Calculated properties

We ran DFT-r2SCAN on Au₄Zn₃ in I4/mmm and found that its mean interband ε″ (800–2500 nm) is 46.